Computed values

RPBE//rev-vdW-DF2 predicts that the reaction CHCHC* → CHC* + CH* on Rh(111) precovered with 7.9 O per nm² (1.01 nm² cell) (remark: the layer rearranges into a higher form than its reference, and a lower one may exist; the search may have missed a lower arrangement of the layer) has an activation barrier from the adsorbed reactant of 1.53 eV, a reverse activation barrier from the separately adsorbed products of 1.05 eV and an energy of the transition state less that on the clean surface, both relative to the gas of 2.14 eV. optB88-vdW//rev-vdW-DF2 predicts that splitting of CH2NH2* into co-products CH2* and NH2* on the (10-11) face of ruthenium (remark: the same calculation in rev-vdW-DF2 missed its lab check) has an activation barrier from the adsorbed reactant of 1.09 eV. RPBE//rev-vdW-DF2 gives dissociation of adsorbed CHNH into CNH* and H* on Si-terminated CoSi2(111) (remark: the barrier may be too low, as DFT didn't follow the whole path) an activation barrier from the adsorbed reactant of 1.22 eV. rev-vdW-DF2 gives bond cleavage in CH3NCH* yielding CH2NCH* + H* on ε-TaN(10-11) terminated by N atoms (remark: this method missed its lab check) an activation barrier from the adsorbed reactant of 1.21 eV. optB88-vdW//rev-vdW-DF2 gives the reaction cyclo[CH(Si)CHCHCHCH]* → (Cp)* + Si* on Si/Ti-terminated C54-TiSi2(131) (axes a < b < c) (remark: the same calculation in rev-vdW-DF2 missed its lab check; the saddle is mainly another motion than the bond's breaking) an activation barrier from the adsorbed reactant of 0.12 eV. rev-vdW-DF2 gives MoBr3(ads) → MoBr2(ads) + Br(ads) on Si-terminated tetragonal MoSi2(112) (remark: this method missed its lab check) an activation barrier from the adsorbed reactant of 0.08 eV. optB88-vdW//rev-vdW-DF2 gives dissociation of adsorbed HCO into CH* and O* on Si-terminated TaSi2(10-12) (remark: the same calculation in rev-vdW-DF2 missed its lab check) an activation barrier from the adsorbed reactant of 0.20 eV. r²SCAN+rVV10//rev-vdW-DF2 gives the reaction NiO(Cp)* → Ni(Cp)* + O* on Ni(111) (remark: the same calculation in rev-vdW-DF2 missed its lab check) an activation barrier from the adsorbed reactant of 0.21 eV.